Simulation summary

Q: What does r²SCAN+rVV10 give for InSiSe3 (space group P-31m)?
A: The rms displacement along one axis at 298 K (In) is 0.121 Å, the rms displacement along one axis at 298 K (Si) is 0.102 Å and the rms displacement along one axis at 298 K (Se) is 0.109 Å.